Calculated properties

* CO + H⁺ + 2e⁻ channel in the electron ionization of gas-phase HCO: ωB97M-V//ωB97X-D3(BJ) (remark: not checked against measurements) 0 K thermochemical limit for the reaction 14.07 eV
* the gas-phase dissociative ionization e⁻ + Ti(iPr)(OMe)3 → Ti(OMe)3⁺ + iPr + 2 e⁻: PBE0-D3(BJ)//ωB97X-D3(BJ) (remark: not checked against measurements) 0 K thermochemical limit for the reaction 8.63 eV
* Rh(CO) + H⁺ + 2e⁻ channel in the electron ionization of gas-phase RhH(CO): r²SCAN-D4//ωB97X-D3(BJ) (remark: not checked against measurements) 0 K thermochemical limit for the reaction 16.52 eV
* the gas-phase dissociative ionization e⁻ + NBr2 → NBr⁺ + Br + 2 e⁻: B2GP-PLYP-D3(BJ)//ωB97X-D3(BJ) (remark: not checked against measurements; spin-contaminated) 0 K thermochemical limit for the reaction 12.12 eV
* reaction CO(OH)₂(g) + e⁻ → HOCO⁺(g) + OH⁻(g) + e⁻, parent molecule: carbonic acid: ωB97M-V//ωB97X-D3(BJ) (remark: not checked against measurements) 0 K thermochemical limit for the reaction 11.08 eV
* the gas-phase dissociative ionization e⁻ + CF3OCF=CF2 → CF3OCFCF + F⁺ + 2 e⁻, parent molecule: perfluoro(methyl vinyl ether): r²SCAN-D4//ωB97X-D3(BJ) 0 K thermochemical limit for the reaction 22.86 eV
* gas-phase dissociative ionization e⁻ + Si(OH)2(OEt)2 → Si(OH)(OEt)2 + OH⁺ + 2 e⁻: ωB97M-V//ωB97X-D3(BJ) (remark: not checked against measurements) 0 K thermochemical limit for the reaction 18.92 eV
* the gas-phase dissociative ionization e⁻ + AlMe2Cl → AlMe2 + Cl⁺ + 2 e⁻: r²SCAN-D4//ωB97X-D3(BJ) (remark: not checked against measurements) 0 K thermochemical limit for the reaction 18.23 eV
* Hf(GeH₃)Cl₂ + Cl⁻ channel of DEA to gaseous Hf(GeH₃)Cl₃: PBE0-D3(BJ)//ωB97X-D3(BJ) (remark: not checked against measurements) 0 K thermochemical limit for the reaction 1.86 eV
* gas-phase dissociative ionization e⁻ + SiMe3(NC4H8) → SiMe3⁺ + NC4H8 + 2 e⁻, ligand: pyrrolidino: ωB97M-V//ωB97X-D3(BJ) (remark: not checked against measurements) 0 K thermochemical limit for the reaction 10.17 eV
* the gas-phase dissociative ionization e⁻ + Ir(NO) → Ir⁺ + NO + 2 e⁻: r²SCAN-D4//ωB97X-D3(BJ) (remark: not checked against measurements; includes a large, rough spin-orbit shift; a ground state's spin is unsure) 0 K thermochemical limit for the reaction 12.02 eV
* gas-phase dissociative electron attachment e⁻ + SiH3(Me-amd) → SiH3⁻ + Me-amd, Me-amd: N,N'-dimethylacetamidinato: PBE0-D3(BJ)//ωB97X-D3(BJ) (remark: not checked against measurements) 0 K thermochemical limit for the reaction 2.40 eV
* the gas-phase dissociative electron attachment e⁻ + Sn(CF3) → Sn⁻ + CF3: CCSD(T)//ωB97X-D3(BJ) (remark: not checked against measurements) 0 K thermochemical limit for the reaction 1.06 eV
* CI₂ + F⁻ channel of DEA to gaseous CFI₂: CCSD(T)//ωB97X-D3(BJ) (remark: not checked against measurements) 0 K thermochemical limit for the reaction 0.83 eV
* gas-phase dissociative ionization e⁻ + Hf(OEt)2 → Hf(OEt)⁺ + OEt + 2 e⁻: r²SCAN-D4//ωB97X-D3(BJ) (remark: not checked against measurements; a structure keeps a stray imaginary mode) 0 K thermochemical limit for the reaction 10.85 eV
* the gas-phase ion-pair formation e⁻ + La(NH2)2 → La(NH2)⁺ + NH2⁻ + e⁻: r²SCAN-D4//ωB97X-D3(BJ) (remark: not checked against measurements) 0 K thermochemical limit for the reaction 8.38 eV
* gas-phase dissociative electron attachment e⁻ + SnEt2Cl → SnEtCl⁻ + C2H5: PBE0-D3(BJ)//ωB97X-D3(BJ) (remark: not checked against measurements) 0 K thermochemical limit for the reaction -0.01 eV
* the gas-phase ion-pair formation e⁻ + WH2Cl3 → WHCl3⁺ + H⁻ + e⁻: ωB97M-V//ωB97X-D3(BJ) (remark: not checked against measurements; a structure keeps a stray imaginary mode) 0 K thermochemical limit for the reaction 9.68 eV
* the gas-phase dissociative ionization e⁻ + ZnMe(NSi2H6) → ZnMe⁺ + NSi2H6 + 2 e⁻: B2GP-PLYP-D3(BJ)//ωB97X-D3(BJ) (remark: not checked against measurements) 0 K thermochemical limit for the reaction 11.40 eV
* the gas-phase dissociative ionization e⁻ + BMe2(PH3) → BMe(PH3) + CH3⁺ + 2 e⁻: PBE0-D3(BJ)//ωB97X-D3(BJ) (remark: not checked against measurements; a ground state's spin is unsure) 0 K thermochemical limit for the reaction 13.83 eV
* gas-phase ion-pair formation e⁻ + Mo(NtBu)2(NMe2)2 → Mo(NtBu)(NMe2)2⁻ + NtBu⁺ (rearranged) + e⁻: ωB97M-V//ωB97X-D3(BJ) (remark: not checked against measurements; the double hybrid and the other functionals disagree) 0 K thermochemical limit for the reaction 10.05 eV
* H-atom loss on electron ionization of gaseous ZnHCl (products: ZnCl⁺ + H + 2 e⁻): CCSD(T)//ωB97X-D3(BJ) (remark: not checked against measurements) 0 K thermochemical limit for the reaction 12.30 eV
* gas-phase dissociative ionization e⁻ + GaEtCl → GaCl + C2H5⁺ + 2 e⁻: CCSD(T)//ωB97X-D3(BJ) (remark: not checked against measurements) 0 K thermochemical limit for the reaction 8.76 eV
* gas-phase ion-pair formation e⁻ + Al(nPr)Cl2 → Al(nPr)Cl⁺ + Cl⁻ + e⁻: r²SCAN-D4//ωB97X-D3(BJ) (remark: not checked against measurements) 0 K thermochemical limit for the reaction 8.07 eV